Calculated properties

Formula & Space group & System & Method & Work function φ [eV] \\
\hline
(100) VCoB2 surface & I-4m2, No. 119 & thickness t = 7.4 Å & vdW-DF-cx & 4.70 \\